MgCd$_{2}$ZnS$_{4}$ (P3m1, no. 156) / r2SCAN / lattice parameter a: 4.029 Å / cell length c: 13.22 Å